Q: What does ωB97M-V//ωB97X-D3(BJ) give for the gas-phase dissociation SnMe3F⁻ → SnMe3 + F⁻ (remark: not checked against measurements; the ion is at best metastable; a dipole-bound anion wouldn't show in this basis)?
A: The ΔE of dissociation at 0 K is 1.79 eV.

Q: What does ωB97M-V//ωB97X-D3(BJ) give for the gas-phase dissociation TaF4(OH)⁺ → TaF4 + OH⁺ (remark: not checked against measurements)?
A: The ΔE of dissociation at 0 K is 6.42 eV.

Q: What does ωB97M-V//ωB97X-D3(BJ) give for the neutral loss of NiH from rearranged gaseous NiHI⁺ yielding I⁺ (remark: not checked against measurements; includes a large, rough spin-orbit shift)?
A: The ΔE of dissociation at 0 K is 4.47 eV.

Q: What does ωB97M-V//ωB97X-D3(BJ) give for the dissociation of gaseous InCl(OH$_2$)⁺ into In(OH$_2$) and Cl⁺ (remark: not checked against measurements)?
A: The ΔE of dissociation at 0 K is 9.06 eV.

Q: What does ωB97M-V//ωB97X-D3(BJ) give for the gas-phase dissociation ReO(NMe2)⁻ → Re(NMe2) + O⁻ (remark: not checked against measurements)?
A: The ΔE of dissociation at 0 K is 6.51 eV.

Q: What does ωB97M-V//ωB97X-D3(BJ) give for the gas-phase dissociation (CF3)2CHOH⁻ (rearranged) → (CF3)2COH⁻ + H (parent molecule: hexafluoroisopropanol) (remark: not checked against measurements)?
A: The ΔE of dissociation at 0 K is 2.09 eV.

Task: estimate the ωB97M-V//ωB97X-D3(BJ) result for the gas-phase dissociation SnPhCl3⁻ → SnCl3 + Ph⁻ (remark: not checked against measurements).
Answer: ΔE of dissociation at 0 K 4.04 eV

Q: What does ωB97M-V//ωB97X-D3(BJ) give for gas-phase bond cleavage in ZnFBr⁻ yielding ZnBr + F⁻ (remark: not checked against measurements)?
A: The ΔE of dissociation at 0 K is 2.86 eV.